First-principles data

When Mg4Sn3 (space group Immm) is calculated with r2SCAN meta-GGA, the occupation n_5s per Sn atom is 1.8, the barycentre of the filled part of the Sn 5s band referenced to the Fermi energy is -7.25 eV, the occupation n_5p per Sn atom is 3.5 and the barycentre of the filled part of the Sn 5p band referenced to the Fermi energy is -2.98 eV.
When Y3CuZn (space group Cmcm) is calculated with r2SCAN meta-GGA, the 4d-projected local density of states at the Fermi level per eV per yttrium atom is 0.88, the 3d-projected local density of states at the Fermi level per eV per copper atom is 0.13 and the 3d-projected local density of states at the Fermi level per eV per zinc atom is 0.014.
We ran r2SCAN meta-GGA on FePd5Pt2 (space group Pbam) and found that its density of states at the Fermi energy is 0.86 per eV per atom.
When Ba3Mg4In2 (space group C2/m) is calculated with r2SCAN meta-GGA, the average volume per atom is 35.1 Å3/atom.
We ran r2SCAN meta-GGA on Ag3(SeO4)F (space group P-43m) and found that its mean atoms-in-molecules (AIM) basin volume for Ag is 19.3 Å3, its mean atoms-in-molecules (AIM) basin volume for Se is 8.4 Å3, its mean atoms-in-molecules (AIM) basin volume for O is 13.6 Å3 and its mean atoms-in-molecules (AIM) basin volume for F is 12.2 Å3.
We ran r2SCAN+U+rVV10 on Mn2IBrCl2 (space group R3m) and found that its effective density of states in the valence band at 300 K is 7e+19 per cm³, its energy separation to the next valence band of the same spin is 0.00 eV and its magnitude of the VBM offset between spin channels is 0.57 eV.
When Fe4Pd15Cu (space group P4/mmm) is calculated with r2SCAN meta-GGA, the (ρλ)_max (worst transport axis) is 14.5 ×10⁻¹⁶ Ω m² and the spin polarization of the current is 62 %.
When LiPd (space group P-6m2) is calculated with r2SCAN meta-GGA, the energy width ΔE of the hyperbolic window is 1.39 eV and the mean interband ε″ (800–2500 nm) is 14.